With LAK on r2SCAN geometries, we obtain for an O atom (bonded to 2 In and 2 Ga; 3.97 Å from the defect) at an O vacancy (charge +2; the missing O was bonded to 2 In and 1 Zn; nearest metals Zn at 2.1 Å, In at 2.2 Å, In at 2.4 Å, Ga at 3.1 Å and Ga at 3.4 Å) in amorphous InGaZnO4 (a-InGaZnO4) (remark: such values missed their lab check; a learned potential made the glass) a quadrupole coupling C_Q of ¹⁷O of -3.18 MHz.